Simulation summary

DFT (PBEsol) gives a (110)-oriented FePd2Au surface in P4/mmm (5.9 Å thick film) an electron work function of 5.0 eV.

hybrid DFT (HSE06) predicts that the (11-20) surface of Sc3O in P6322 (13.9 Å film) has an electron work function of 2.9 eV.

DFT (r2SCAN) gives a (110) thin film of Sr4ZnIn (approx. thickness 8 Å, Ga instead of the outermost In) an electron work function of 2.8 eV.

r²SCAN+SOC gives the (10-11) surface of Ta6Zn7 in R-3m (8.5 Å film) an electron work function of 4.1 eV.

DFT (r2SCAN) gives a (100)-oriented SrIn2Bi surface in Pmmn (9.7 Å thick film) an electron work function of 3.5 eV.

hybrid DFT (HSE06) gives a (100)-oriented In4GeS3 surface in I4/mmm (11.2 Å thick film) an electron work function of 4.2 eV.

DFT (r2SCAN) gives the (001) surface of Ta2WC3 in I4/mmm (13.2 Å film) an electron work function of 3.8 eV.

DFT (PBEsol) predicts that a (001)-oriented VMo2 surface in C2/m (17.4 Å thick film) has an electron work function of 4.7 eV.

DFT (PBEsol) predicts that a (010)-oriented NpPt surface in Cmcm (20.6 Å thick film) has an electron work function of 3.1 eV.

hybrid DFT (HSE06) gives a (010)-oriented LaNi2Al5 surface in Immm (17.5 Å thick film) an electron work function of 4.0 eV.

DFT (PBEsol) gives a (110) thin film of Ni3InAl2 (~8 Å thick, indexed on the ordered crystal's axes, outermost Al replaced by Si) an electron work function of 4.8 eV.

DFT (r2SCAN) predicts that a (110) thin film of AgIn5 (approx. thickness 9 Å, Zn instead of the outermost In) has an electron work function of 4.1 eV.